formula, symmetry, system, method, calculated smallest valence-to-conduction band gap at the same k-point [eV]
ZrP₂O₆H₂, "P3̄m1, #164", biaxially strained by +0.8% in the (0001) plane, r2SCAN+D3(BJ), 4.752